r²SCAN+U+rVV10 predicts that K2CoBr6 (R-3m) has a magnetization M of 0.11 μB per atom.

r²SCAN+rVV10 gives La6NiSb2 (P-62m) a magnetization M of 0.11 μB per atom.

r²SCAN predicts that Mn5Pd4Pt (Pmmm) has a magnetization M of 0.00 μB per atom.

r²SCAN predicts that Na3Ti2VSe6 (C2/m) has a magnetization M of 0.33 μB per atom.

r²SCAN predicts that VFe14Si (Cmmm) has a magnetization M of 2.09 μB per atom.

r²SCAN predicts that NiRh4Ir (C2/c) has a magnetization M of 0.42 μB per atom.

r²SCAN predicts that Cr3PdPt12 (P4/mmm) has a magnetization M of 0.00 μB per atom.

r²SCAN+rVV10 predicts that C28H28CoN2O6 (P-1) has a magnetization M of 0.05 μB per atom.